- MgLa2Cu3Zn4 (P-4m2), neutral Cu-on-Zn antisite (site 1 of 3), 40-atom cell: DFT-PBEsol DOS within ~0.4 eV of EF 0.687 states/eV per atom
- VCo2B4 (Immm): HISS DOS within ~0.4 eV of EF 0.186 states/eV per atom
- In6N3PAs2 (P3m1), Zn substitutional on In (Zn_In) (site 1 of 6), substituted fraction x = 1/18: v2-sregTM DOS within ~0.4 eV of EF 0.148 states/eV per atom
- W4Ni9 (R-3m): r²SCAN+rVV10 DOS within ~0.4 eV of EF 1.099 states/eV per atom
- MgZnGa (P-6m2), In substitutional on Zn (In_Zn), substituted fraction x = 1/12: r²SCAN+D3(BJ) DOS within ~0.4 eV of EF 0.259 states/eV per atom
- Pt3Ag5 (R-3m), neutral interstitial H (H_i), 32-atom supercell: DFT (LDA) DOS within ~0.4 eV of EF 0.408 states/eV per atom
- TiPo (P63/mmc): rev-vdW-DF2 DOS within ~0.4 eV of EF 1.040 states/eV per atom
- ordered Zr0.5Ti0.5Se2 (P2/m), Ge substitutional on Se (Ge_Se) (next to 2 Ti and 1 Zr), substituted fraction x = 1/16: rVV10 DOS within ~0.4 eV of EF 0.434 states/eV per atom
- lead(IV) oxide (PbO2) (Pnma), Nb substitutional on Pb (Nb_Pb), substituted fraction x = 1/8: DFT-r2SCAN DOS within ~0.4 eV of EF 0.081 states/eV per atom
- Mg4Pt2AgPd5 (C2/m): HISS DOS within ~0.4 eV of EF 0.253 states/eV per atom
- TiMoSeTe3 (P3m1): optB88-vdW DOS within ~0.4 eV of EF 0.449 states/eV per atom
- Pt5GaAs (P4/mmm): DFT-PBEsol DOS within ~0.4 eV of EF 0.228 states/eV per atom
- ZrRhSn (P-62c), Bi substitutional on Sn (Bi_Sn), substituted fraction x = 1/12: r²SCAN+SOC DOS within ~0.4 eV of EF 0.357 states/eV per atom
- Ti2AlC MAX phase (P63/mmc), Mo substituting for Ti, 1 in 16: DFT-HSE06 DOS within ~0.4 eV of EF 0.291 states/eV per atom
- HfIrGe (Pnma): DFT-HSE06 DOS within ~0.4 eV of EF 0.429 states/eV per atom
- Ru2B3 (P63/mmc): SOGGA11 DOS within ~0.4 eV of EF 0.206 states/eV per atom
- Heusler NbCo2Al (Fm-3m), In substitutional on Nb (In_Nb), substituted fraction x = 1/8: N12 DOS within ~0.4 eV of EF 0.579 states/eV per atom, spin polarization near the Fermi level 12.18 %, net magnetic moment of the simulation cell (spin only) 13.78 μ_B, highest spin magnetic moment among all atomic sites 0.936 μ_B
- Mo3B2 (P4/mbm), Y substituting for Mo (12-fold site), 16.7% Y: SCAN+rVV10 DOS within ~0.4 eV of EF 0.466 states/eV per atom
- Ca6Zn5Sn (Immm), neutral interstitial C (C_i), 24-atom supercell: DFT-HSE06 DOS within ~0.4 eV of EF 0.393 states/eV per atom
- BaZn3Al4 (P4/mmm), Ge substitutional on Al (Ge_Al), substituted fraction x = 1/16: DFT (LDA) DOS within ~0.4 eV of EF 0.343 states/eV per atom
- Hf2PdNiSi4 (Pm): DFT-r2SCAN DOS within ~0.4 eV of EF 0.447 states/eV per atom
- Nb7Mo (P4/mmm), neutral vacancy on the Nb sublattice (V_Nb) (site 4 of 4), 32-atom supercell: DFT-HSE06 DOS within ~0.4 eV of EF 1.066 states/eV per atom
- ZrTi3Fe2As3 (Amm2): DFT-PBEsol DOS within ~0.4 eV of EF 0.801 states/eV per atom, spin polarization near the Fermi level -17.65 %, isotropic shear modulus μ (Hill approximation) 82.02 GPa, Hill-averaged Young's modulus 211.2 GPa, largest normal-mode wavenumber at the simulation cell's Brillouin-zone center 363.0 cm⁻¹, highest spin magnetic moment among all atomic sites 1.160 μ_B
- FePd6Zn5 (C2/m), neutral vacancy on the Zn sublattice (V_Zn) (next to 8 Pd and 4 Zn), 24-atom supercell: vdW-DF-cx DOS within ~0.4 eV of EF 0.429 states/eV per atom, spin polarization near the Fermi level -45.92 %, net magnetic moment of the simulation cell (spin only) 7.127 μ_B, highest spin magnetic moment among all atomic sites 3.200 μ_B